Computed values

Formula, Symmetry, Case, measured, Functional, Remark, Result
Ni3In2Bi2 (001), C2/m, thickness t = 5.2 Å, -, GGA-PBE, -, surface energy per unit area 0.37 J/m2
W2Mo2STe7, Pm, -, -, PBE+rVV10L, doubtful: it includes the strain energy of another functional's geometry, formation energy -0.23 eV per atom
Ni2GaSb, Pmn21, -, -, PET-OMat-S (machine-learned potential), without LO-TO splitting, maximum zone-center phonon frequency (no LO-TO splitting) 235 cm-1
zinc-blende ZnO, -, "O-site N (N_O), 3.7% N substitution", -, PBEsol+D3, -, net spin magnetization integrated over the cell 0.995 Bohr magnetons; highest spin magnetic moment among all atomic sites 0.139 Bohr magnetons
boron nitride (BN), P-6m2, "nanosheet, N = 2 layers", "BN (cubic, F-43m): electron affinity = -0.3 eV", GGA-PBEsol, doubtful, electron affinity 1.66 eV
KIn3 (110), Fm-3m, thickness t = 8.0 Å, -, GGA-PBE, -, vacuum work function 2.90 eV
monoclinic tungsten diphosphide (110), -, thickness t = 5.8 Å, -, GGA-PBEsol, -, electronic DOS in a window of about ±0.2 eV centered on the Fermi energy 0.529 states/eV per atom
InAl2P2As, Imm2, "neutral In vacancy, 30-atom cell", -, GGA-PBEsol, -, average outward displacement of the defect's nearest neighbors -0.334 Å; largest host-atom relaxation distance 0.621 Å
Zr2CN, R-3m, "B substituting for C, 25% B", -, DFT-LDA, -, electronic DOS in a window of about ±0.4 eV centered on the Fermi energy 0.253 states/eV per atom
Nb4AsP3, Cm, "neutral P vacancy (V_P) (site 2 of 3), supercell size: 24 atoms", -, GGA-PBE, -, electronic DOS in a window of about ±0.4 eV centered on the Fermi energy 0.451 states/eV per atom
HfZr3N4, P-6m2, -, -, PET-OMAD-S (machine-learned potential), without LO-TO splitting, maximum zone-center phonon frequency (no LO-TO splitting) 633 cm-1
tetragonal zirconium(IV) oxide (100), -, thickness t = 7.2 Å, ZrO2 (phase not stated): electron affinity = 2.4 eV, GGA-PBEsol, -, electron affinity 2.47 eV
carbon (C), -, nanosheet, -, GGA-PBE, -, vacuum work function 4.24 eV
NaLiNb2O6, R3, -, -, PET-OMat-S (machine-learned potential), -, mixing enthalpy with respect to R3c LiNbO3 and R3c NaNbO3 15.20 meV/atom
CoNiAl2 (100), I4/mmm, thickness t = 6.1 Å, -, GGA-PBE, -, ⟨dNN⟩ 2.452 Å; slab thickness d between the centres of the outermost atoms 4.323 Å; minimum atomic pair distance r_min 2.402 Å
LuBi2O4Cl, P4/mmm, "neutral Bi vacancy (V_Bi), supercell size: 32 atoms, reference: pure elements", -, GGA-PBE, -, energy of formation 6.60 eV